Calculated properties

When the thallium titanium oxide Tl$_{2}$TiO$_{3}$ (space group Cmcm) is calculated with r²SCAN, the maximum eigenvalue of the hole effective-mass tensor is 6.34 m₀, the m*$_{DOS}$,h is 1.74 m₀, the splitting between the top two valence bands at the VBM is 1.75 eV and the minimum splitting between the top two valence bands near the VBM is 1.35 eV.